Simulation summary

1. Ca₄WO₇ in No. 4: HSE06 hybrid DFT formation energy -2.84 eV/atom
2. Ta₃Co₄Be₇Si in No. 225: r2SCAN meta-GGA formation energy -0.34 eV/atom